Calculated properties

A Ta–vacancy defect pair (Ta_Zr–V_O) in monoclinic O2Zr (charge 0, spin 1/2, on the O site with 4 Zr at a mean 2.21 Å, about C1 symmetry, nucleus: Zr with 7 O at 2.05 to 2.27 Å, 3.42 Å from the atom with the most spin) was studied in HSE06 (remark: hardly checked against measurements for such a metal; the isotropic part lacks core polarization), where its b(⁹¹Zr) (axial hf coupling, A∥ = a + 2b) equals 0.39 MHz.

An Al–Y defect pair (Al_Hf–Y_Zr) in ordered Hf0.5Zr0.5O2 (Pc, #7) (polar orthorhombic phase, Hf and Zr in alternate (001) planes, charge -1, spin 1/2, about C1 symmetry, nucleus: Zr with 7 O at 2.00 to 2.31 Å, 3.2 Å from the atom with the most spin) was studied in PBEsol on HSE06 geometries (remark: this charge is never the stable one; the isotropic part lacks core polarization), where its b(⁹¹Zr) (axial hf coupling, A∥ = a + 2b) equals -0.21 MHz.